Computed values

amorphous InGaZnO4 of low density (5.53 g/cm³), Zn atom (bonded to 4 O at 1.87 to 2.02 Å), defect-free, quenched sample 1 by LAK on r2SCAN geometries (remark: such values missed their lab check; a learned potential made the glass) -> quadrupole coupling C_Q of ⁶⁷Zn -19.2 MHz
hydrogen-passivated Si(100)-2×1 surface with a single H on every dimer atom, C atom (in C2H6N; bonded to 3 H and N; one of 2 alike) of the adsorbed product of the step Si-H* + HfCp(NMe2)3 → Si-NMe2* + HfH(C5H5)(NMe2)2, coverage 0.85 per nm² by r2SCAN ΔSCF on r2SCAN+rVV10 geometries (remark: not checked against measurements; the product may have lower forms) -> core-level C 1s binding-energy shift (relative to C bonded to 3 H and N in gaseous HfCp(NMe2)3) -0.62 eV, initial-state part of the C 1s shift (relative to C bonded to 3 H and N in gaseous HfCp(NMe2)3) 0.70 eV, final-state (screening) part of the C 1s shift (relative to C bonded to 3 H and N in gaseous HfCp(NMe2)3) -1.32 eV
Ce-doped t-Hf$_{0.5}$Zr$_{0.5}$O$_{2}$ (P42/nmc, 6.25% Ce on cation sites), clamped to the polar phase's (111) plane at +2% biaxial strain, in its own lowest orientation, one quasi-random Hf15Zr15Ce2O64 cell by HSE06 on r2SCAN+rVV10 geometries (remark: not checked against measurements; the tetragonal cell is distorted, and is tetragonal only on average) -> calculated band gap (counting any defect levels) 4.02 eV
OH-terminated α-cristobalite SiO$_{2}$(101) bearing 4.9 single Si–OH groups per square nanometer, C atom (in a molecule with no bond to the surface; bonded to H and 2 C; one of 4 alike) of intact adsorbed benzotriazole, coverage 0.61 per nm² by HSE06 ΔSCF on r2SCAN+rVV10 geometries (remark: not checked against measurements) -> core-level C 1s binding-energy shift (relative to C bonded to H and 2 C in gaseous benzotriazole, 1.38 and 1.41 Å from its heavy neighbours) -0.04 eV
I-adsorbed Cu(100) (θ = 3.9 I/nm², initially adsorbate-free surface), 1.01 nm² cell by rev-vdW-DF2//r2SCAN+rVV10 (remark: r2SCAN+rVV10 missed its lab check on level shifts) -> work function 4.57 eV, change in work function from the unmodified surface -0.19 eV
Mg at the Σ7 (21-30)[0001] symmetric tilt grain boundary in hcp Ru, substituting for Ru 2.3 Å from the boundary plane, one solute atom per 0.61 nm² by r²SCAN (remark: this method missed its lab check) -> segregation energy from a substitutional site in bulk Ru (negative if bound) -0.59 eV
non-crystalline In–Ga–Zn oxide with [In]:[Ga]:[Zn] = 1:1:4, O atom (bonded to 2 In, 1 Ga and 1 Zn; 3.74 Å from the defect) at interstitial H (charge -1; as a hydroxyl; nearest metals Ga at 2.5 Å, Zn at 2.6 Å, Zn at 2.6 Å, In at 2.6 Å and Zn at 2.7 Å) by r²SCAN (remark: not checked against measurements; a learned potential made the glass; it may ionize in a larger cell; metals trap two of the electrons, and in HSE06 such forms are almost never as stable as charge +1; without the cell's charged background, about 0.2 eV higher per unit of positive charge; with the core hole its sign may differ) -> initial-state O 1s binding-energy shift (relative to its element's mean in the defect-free film) -0.20 eV, initial-state O 1s binding-energy shift (relative to the same atom without the defect) 0.08 eV
loss of Cl⁻ from ZrCl$_{4}$(CO) on gas-phase electron attachment to leave neutral ZrCl$_{3}$(CO) by ωB97M-V//ωB97X-D3(BJ) (remark: not checked against measurements) -> thermochemical threshold energy at 0 K 0.94 eV
HNMe2 adsorbed on bare TiN(100), coverage 0.86 per nm², intact by rev-vdW-DF2 -> shortest bond from adsorbate N to surface Ti 2.35 Å
bare α-Al2O3(0001), ordered monolayer of the sulfonic acid C10H5F17O3S (R-SO3H → RSO3* + H*, R = 1H,1H,2H,2H-perfluorodecyl, H* on a surface anion), 2.04 molecules per nm², 2 per cell by rev-vdW-DF2 (remark: this kind of calculation missed its lab check; a surface atom has sunk, which raises the work function, and another form may be as low) -> monolayer thickness (from the uncoated surface's top atom to the molecules', not counting H) 10.2 Å
rhodium aluminide (space group Pm-3m, cubic), freestanding (111) thin film (t = 3.01 nm), 35 atomic layers, both faces Al-terminated, 300 K, current along [1-21] by r²SCAN (remark: not checked against measurements) -> ballistic conductance per width 14.3 G₀/nm, ballistic conductance per cross-sectional area 0.368 ×10¹⁵ S/m², ratio to the bulk's ballistic conductance per area 0.865, ratio to the bulk's conductivity (at the same constant relaxation time) 0.675
oxidative attack of peracetic acid on the Si–Sn bond of SiH$_{2}$(OH)–SnH$_{3}$ (a cluster mimicking SiGeSn) in aqueous medium, 3 further explicit waters, etchant at 1 mol/L, multistep oxidation by ωB97M-V/SMD//B3LYP-D4 (remark: this method missed its lab check; the change with temperature is unreliable) -> Gibbs energy barrier at 80 °C (largest rise from the reactants or any minimum reached first) 83.8 kJ/mol, log10 of the Eyring rate per bond in s⁻¹ (80 °C, 1 mol/L of etchant) 0.5
gaseous SiH3OCH(CH3)2, 10 Pa in 100 Pa of N2 by unimolecular rate theory on r2SCAN-D4//PBE0-D3(BJ) (remark: the same calculation in ωB97M-V missed its lab check on main-group rates) -> log10 of the total one-step unimolecular decomposition rate in s⁻¹ (100 °C) -18.4, log10 of the total one-step unimolecular decomposition rate in s⁻¹ (200 °C) -11.7, log10 of the total one-step unimolecular decomposition rate in s⁻¹ (300 °C) -7.2, log10 of the total one-step unimolecular decomposition rate in s⁻¹ (400 °C) -4.1, temperature at which the total one-step unimolecular decomposition rate reaches 0.01 s⁻¹ 485 °C
Rh(211) with adsorbed CHCHO by rev-vdW-DF2 -> net Bader charge on the adsorbate -0.46 e, work function change on adsorption (one adsorbate per 1.07 nm²) -0.30 eV, highest harmonic wavenumber of the adsorbate 2983 cm-1
reaction Pt(MeCp)(CH3)3(g) + 2 SiH3Cl(g) → PtSi(s) + cyclo[C(CH2)CHCHCHCH](g) + SiCl2(g) + 3/2 C2H4(g) + 5 H2(g) by ωB97M-V with measured sublimation enthalpies and rev-vdW-DF2's formation energy of the solid (remark: this method missed its lab check) -> reaction enthalpy at 298 K 0.78 eV
gas-phase dissociative ionization e⁻ + HfH(vinyl)3 → Hf(vinyl)3 + H⁺ + 2 e⁻ by r2SCAN-D4//ωB97X-D3(BJ) (remark: not checked against measurements) -> thermochemical threshold energy at 0 K 16.83 eV